Simulation summary

crystal & symmetry & system & theory & remark & result \\
\hline
monoclinic diarsenic tritelluride & - & Pd at an interstitial site (Pdᵢ) & HSE06 & a lower state may be missing; a further charge may be stable; a charge may not be stable; this method missed its lab check & highest thermodynamically stable charge state 2 e \\
initially bare NiSi(010), in the setting Pnma, whose b is the shortest axis, after adsorbing 3.5 O per nm² & - & reaction 1/2 O2(g) → O(surface), 1.13 nm² cell & r²SCAN+rVV10 & not checked against measurements; a rebuilt layer, which a real surface needn't reach; the starting surface has a lower form & cumulative average reaction energy up to this coverage, starting from zero -3.88 eV; mean reaction energy between 0.9 nm⁻² and this coverage -3.92 eV \\
H-terminated 4H-SiC(0001) (one H per top Si) with 9.2 H per nm² replaced by Cl & - & removal of one surface atom as SiCl4(g), 0.98 nm² cell & RPBE//r²SCAN+rVV10 & not checked against measurements; a rebuilt layer, which a real surface needn't reach; an upper bound; on the hexagonally stacked one of this polytype's two terraces & removal energy at the easiest site found, with any ligands taken from the surface 4.21 eV \\
Sn(NMe2)4 adsorbed on GaN(0001), with NH2 on three in four of the top Ga atoms and NH3 on the rest & - & coverage 0.95 per nm², intact & r²SCAN+rVV10 & the slab has an unscreened polarization field & adsorbate charge state from Bader charge analysis (net charge, electron gain negative) 0.00 e; adsorption-induced vacuum level shift -0.19 eV \\
IGZO & No. 160 & vanadium atom occupying a Zn lattice site, ordered model, charge +1, 2 unpaired electrons & r2SCAN & - & vanadium–oxygen distance for the 3 closest oxygen neighbors 1.93 angstrom; V–O stretching force constant for the 3 nearest O neighbors 10.0 eV/Å²; 4th shortest V–O interatomic distance 1.99 angstrom; bond-stretching force constant k between V and its 4th closest O atom 5.5 eV/Å²; 5th shortest V–O interatomic distance 2.21 angstrom; bond-stretching force constant k between V and its 5th closest O atom 0.8 eV/Å² \\
oxidative addition [Ir(Me-amd)(CO)₂] + HI → [IrH(Me-amd)I(CO)₂] in the gas phase & - & Me-amd: N,N'-dimethylacetamidinate & transition-state theory with Eckart tunneling on ωB97M-V//ωB97X-D3(BJ) & this method missed its lab check on rates; overstated, as the saddle lies below the reactants; may be far slower at low pressure & log10(k_∞/k_coll) at 100 °C -4.9; log10(k_∞/k_coll) at 200 °C -4.9; log10(k_∞/k_coll) at 300 °C -4.8; log10(k_∞/k_coll) at 400 °C -4.8 \\
Sc-terminated ScSi(010) with one Si atom 0.4 Å below the surface replaced by Sn & - & axes c < a < b & rev-vdW-DF2 & this method missed its lab check on pure metals; reference state: run without spin, though it may be magnetic & segregation energy relative to the equivalent site 5.4 Å below the surface (negative if this site is favored) -0.58 eV \\
addition MoOCl₃(g) + Si₂H₆(g) → Mo(SiH₃O)(SiH₃)Cl₃(g) & - & - & ωB97X-D3(BJ) & - & partial charge on the product's molybdenum atom (Hirshfeld scheme) 0.62 e; Hirshfeld charge q(Si) at the product's reaction site 0.45 e \\
amorphous gallium zinc oxide with an atomic Ga:Zn ratio of 5:1 & - & Ga atom (bonded to 5 O; 3.22 Å from the defect) at an O vacancy holding one H (charge +1; as H on metal; the missing O was bonded to 2 Ga and 1 Zn; nearest metals Ga at 1.7 Å, Zn at 2.0 Å, Ga at 2.5 Å, Ga at 2.8 Å and Ga at 3.2 Å) & LAK on r²SCAN geometries & such values missed their lab check; a learned potential made the glass & ⁷¹Ga quadrupole coupling C_Q (eQV_zz/h) 10.1 MHz \\
oxidation of the Ge–Si bond in SiGe (modeled by the cluster GeH₂(OH)-SiH₃) by H₂O₂ combined with HF in aqueous solution & - & 3 further explicit waters, etchant at 1 mol/L, its parts already together, multistep oxidation & PBE0-D3(BJ)/SMD//B3LYP-D4 & this method missed its lab check; the change with temperature is unreliable; ωB97M-V's barriers for Ge and SiGe are far above those from measured etch rates & decadic logarithm of the Eyring–Polanyi rate per bond in s⁻¹ at 80 °C with the pre-formed etchant complex at 1 mol dm⁻³ -0.2 \\
transition state in the aqueous oxidation of the Si-H bond of SiH(GeH3)2-H (a cluster model of SiGe) by H2O2 with HCl & - & 3 further explicit waters, etchant at 1 mol/L, its parts already together, one-step oxidation; at this point: Si-O forms, H-O forms, Si-H breaks, O-O breaks and H transfer & B3LYP-D4/C-PCM & - & length of the Si–H bond to the leaving group 1.573 angstrom; imaginary frequency magnitude 798 cm-1; interatomic distance r(Si-O) for the developing bond 2.960 angstrom; forming bond–leaving group bond angle 8 ° \\
pristine tungsten (110) substrate & - & O atom (in C4H10O2P; bonded to P, and to W of the surface; accepting an H bond from O) of reacted BuPO3H2 (split into C4H10O2P (on W) and OH (on W)), coverage 0.67 per nm² & r²SCAN on r²SCAN+rVV10 geometries & other products may be lower & ground-state q_Bader(O) -1.44 e; final-state partial charge on O from Bader analysis, including the charge of the core hole -0.89 e; core-hole-induced increase in the adsorbate's Bader electron count (overestimates CT) 0.65 \\
Ru(dmpd)2 adsorbed on Ru(0001) & - & dmpd: 2,4-dimethylpentadienyl & rev-vdW-DF2 & this method missed its lab check & binding energy to the surface (negative if bound) -1.45 eV \\
Mo(110) surface with a 1/2 ML (2×1) oxygen overlayer in threefold sites & - & Cl atom (bonded to W; Cl-W 2.29 Å) of intact adsorbed WCl5, coverage 0.89 per nm² & r²SCAN+rVV10 & partly dissociated, with a bond stretched by over 18%; at best metastable, as a reacted form is lower & vertical position with respect to the top non-H surface atom prior to adsorption 2.7 angstrom \\
(100) face of germanium in the 2×1 reconstruction, with each dimer passivated by one OH and one H and OH confined to one side of the row & - & etch step (*Ge)2(*GeH)Ge(OH) + HF(g) → (*Ge)(*GeH)GeF(OH) + *GeH (HF breaking the Ge-Ge back bond), at the Ge that starts bonded to O at 1.80, Ge at 2.44, Ge at 2.45 and Ge at 2.52 Å, whose 2.44 Å bond breaks, 1.28 nm² cell & r²SCAN+rVV10 & not checked against measurements & pre-reaction adsorption energy (negative = favorable) -0.83 eV; ΔE_rxn from isolated reactants to product -0.13 eV \\
atomic H adsorbed on Al-terminated θ-CuAl2(001) precovered with 1.1 iPr-amd per nm² & - & 1.83 nm² cell, iPr-amd: N,N'-diisopropylacetamidinate & optB88-vdW//rev-vdW-DF2 & the same calculation in rev-vdW-DF2 missed its lab check on clean surfaces & formation energy relative to H₂(g) -0.25 eV \\
Ir(111) surface with a 1/4 ML (2×2) oxygen overlayer in fcc hollow sites & - & C atom (bonded to H, 2 C and Ir; one of 7 alike) of intact adsorbed (1,5-cyclooctadiene)(ethylcyclopentadienyl)iridium, coverage 0.98 per nm² & r²SCAN ΔSCF on r²SCAN+rVV10 geometries & not checked against measurements & initial-state part of the C 1s shift (relative to C bonded to H, 2 C and Ir in gaseous Ir(EtCp)(cod), a mean over 7 such atoms, after adding the adsorbate-free surface's work function) 1.97 eV \\
β-trisilicon tetranitride & - & vacancy-O pair (V(N)–O(N)), on the N site with 3 Si neighbours at a mean 1.73 Å and the N site with 3 Si neighbours at a mean 1.74 Å, net spin 0 μB at charge -2 and 1 μB at charge -3 & HISS & such values missed their lab check & relaxation energy in charge state -2, from the equilibrium geometry of charge state -3 1.08 eV; Huang-Rhys parameter for charge state -2, from the relaxed geometry of charge state -3 21; effective harmonic phonon energy of the q = -2 potential energy curve in the -2/-3 configuration coordinate diagram 44 meV; relaxation energy in charge state -3, from the equilibrium geometry of charge state -2 1.01 eV; Huang-Rhys parameter for charge state -3, from the relaxed geometry of charge state -2 20; effective harmonic phonon energy of the q = -3 potential energy curve in the -2/-3 configuration coordinate diagram 43 meV \\
reaction Al(C2H5)2(Cp)* → Al(C2H5)(Cp)* + C2H5* on Al/Cu-terminated η2-CuAl(001) (axes b < c < a) & - & - & harmonic transition-state theory on RPBE//rev-vdW-DF2 & - & lg(k_rev/s⁻¹) at 300 °C, site-normalised, unit coverages 7.8; reactive sticking coefficient at 300 °C (log10) -8.4 \\
conversion of [Hf(HPO₄)(H₂PO₄)(OH)(H₂O)₃] to [Hf(HPO₄)₂(OH)(H₂O)₂]⁻ in water by H⁺ dissociation coupled with H₂O elimination & - & ligand, in any protonation state: phosphate & PBE0-D3(BJ)/SMD//B3LYP-D4 with no outer waters and a literature proton hydration energy & the same calculation in ωB97M-V/SMD missed its lab check; the method's mean absolute error on like measurements is 4.1 log units & dissociation constant (pKa, 25 °C) 2.2 \\
the reaction MoBr4(g) + 6 Si2Cl6(g) → MoSi2(s) + 4 SiBrCl3(g) + 6 SiCl4(g) & - & - & optB88-vdW//rev-vdW-DF2 & this method missed its lab check, putting depositions too far uphill & reaction energy from total electronic energies -3.11 eV; reaction free energy at 200 °C with each gas at 1 bar -4.70 eV; reaction free energy at 300 °C with each gas at 1 bar -4.98 eV; reaction free energy at 400 °C with each gas at 1 bar -5.26 eV \\
polar o-Hf₀.₅Zr₀.₅O₂ with 12.5% of the cations replaced by Ti & - & (001) film at -2% biaxial strain, one quasi-random Hf14Zr14Ti4O64 cell, uniform polarization reversal with the polar and spacer layers swapping roles & LDA & the same calculation in r2SCAN+rVV10 missed its lab check; real films switch at far lower fields & theoretical intrinsic coercivity from the steepest slope of the polarization-reversal path, forward 15.8 MV/cm; intrinsic coercive field from the maximum slope of the switching path, backward 15.3 MV/cm \\
otherwise clean Ge0.875Sn0.125(001)-2×1, strained to the lattice of Ge (−1.9%) & - & reaction Cl* + H* → HCl(g) (recombinative desorption) at neighbouring atoms of two dimers in one row (Ge-Cl and Ge-H), 2.56 nm² cell & rev-vdW-DF2//r²SCAN+rVV10 & not checked against measurements; a state with two lone dangling bonds may have a lower, spin-polarized form; one random arrangement of the alloy & overall reaction energy, products separated 1.47 eV; ΔE_rxn (adsorbed products, before desorption) 1.23 eV; desorption energy of the gas-phase product 0.24 eV \\
Hf substituting for one Si atom in the outermost layer of the Si/Ti-terminated C54-TiSi₂(131) surface & - & axes a < b < c & rev-vdW-DF2 & - & height of the hafnium atom over the uppermost atoms of the pristine surface 0.18 angstrom; Hf displacement from the ideal lattice site 0.20 angstrom; minimum Hf–Ti interatomic distance 2.63 angstrom; minimum Hf–Si interatomic distance 2.67 angstrom; Bader net atomic charge Q(Hf) 0.53 e; largest host-lattice atomic displacement u_max 0.17 angstrom \\
otherwise adsorbate-free Si(001)(2×1) whose topmost atomic layer is Ge & - & reaction SiHCl* → SiH* + Cl* (decomposition of an adsorbed fragment; the group's Cl moves to a surface Ge atom that is two bonds from its site) bridging the two atoms of one dimer (Ge and Ge), 2.36 nm² cell & HSE06-D3(BJ)//r²SCAN+rVV10 & not checked against measurements; other bonds change too & ΔE 0.52 eV \\
amorphous In-Ga-Zn-O (In:Ga:Zn = 1:4:1) & - & O atom (neighbours Ga at 1.84 Å (which has 4 O), Ga at 1.90 Å (5 O), Ga at 1.91 Å (3 O); 2.96 Å from the defect) at an O vacancy (charge 0; the missing O was bonded to 1 In and 2 Ga; nearest metals Ga at 1.3 Å, Ga at 1.7 Å, In at 2.5 Å, Ga at 3.1 Å and Ga at 3.4 Å), 1 eV broadening, energy scale calibrated to ZnO's measured peak & r²SCAN with a full core hole & not checked against measurements; a learned potential made the glass & maximum cross-section σ_max of the 1st of 2 O K-edge absorption peaks 1.12 Mb; cross section at the 2nd of 2 maxima in the O K-edge NEXAFS 0.98 Mb \\
single carbon atom on a pristine suspended single-layer 1H-MoS₂ membrane & - & - & r²SCAN+rVV10 & r2SCAN+rVV10 missed the one such barrier measured; bonds of the sheet break open; only between two bound sites, not for getting free; a lower state that displaces an atom of the sheet isn't counted & penetration barrier with respect to the deepest adsorption minimum 1.09 eV \\
N₂ adsorbate on a hydroxylated In₂O₃(111) surface (bixbyite structure) with a bridging OH coverage of 3.4 per nm² & - & coverage 0.56 per nm², intact & r²SCAN+rVV10 & - & energy cost of deforming the surface to its adsorbed geometry 0.00 eV; adsorbate deformation energy 0.00 eV; interaction energy between the deformed adsorbate and the deformed surface -0.21 eV; change in nonlocal dispersion energy on adsorption -0.11 eV; zero-point energy change upon adsorption (ΔZPE) 0.02 eV; highest harmonic vibrational frequency of the adsorbate 2427 cm-1 \\
OH-terminated α-cristobalite SiO₂(101) with 4.9 OH nm⁻² as single silanols & - & reaction O-Al(OMe)2* + H2O → O-Al(OH)(OMe)* + MeOH (co-reactant's ligand exchange; following O-H* + Al(OMe)3 → O-Al(OMe)2* + MeOH; the grafted Al is bonded to one O and one OH of the surface), 1.63 nm² cell & rev-vdW-DF2//r²SCAN+rVV10 & r2SCAN+rVV10 missed its lab check on barriers; the path ends above the lowest product, and the step's own rise may be far lower & overall barrier E_b (biggest climb from any state to a downstream state, up to and including desorption) 2.04 eV \\
Sc/Mo co-substituted Pca2₁ ZrO₂ (Sc on 12.5% of cation sites, Mo on 6.25% of cation sites) & - & stress-free, one quasi-random Zr26Sc4Mo2O64 cell, single domain, axis 1 the long one and 3 along the polarization as counted from fluorite & LDA & not checked against measurements; uncertain, as one strain is very soft & piezoelectric coefficient d33 -3.7 pm/V; piezoelectric coefficient d31 -2.8 pm/V; piezoelectric coefficient d32 -3.3 pm/V; piezoelectric coefficient d15 -4.1 pm/V; piezoelectric coefficient d24 9.5 pm/V \\
amorphous In-Ga-Zn-O (In:Ga:Zn = 2:1:3) & - & O atom (bonded to 1 Ga and 3 Zn at 1.87 to 2.13 Å), defect-free, quenched sample 5 & r2SCAN & such values missed their lab check; a learned potential made the glass & oxygen-17 quadrupolar coupling C_Q -3.09 MHz; η (EFG) 0.51 \\
amorphous gallium zinc oxide with an atomic Ga:Zn ratio of 2:1 & - & O atom (neighbours Ga at 1.83 Å (which has 3 O), Ga at 1.84 Å (4 O), Zn at 2.05 Å (4 O); 2.84 Å from the defect) at interstitial H (charge -1; as H on metal; nearest metals Ga at 1.6 Å, Zn at 2.1 Å, Zn at 2.8 Å, Ga at 2.9 Å and Zn at 3.5 Å) & LAK on r²SCAN geometries & such values missed their lab check; a learned potential made the glass; usually not the lowest form at this charge; includes a lasting rearrangement of the glass; the sign means little, as η is near 1 & oxygen-17 quadrupolar coupling C_Q 4.66 MHz; η (EFG) 0.94 \\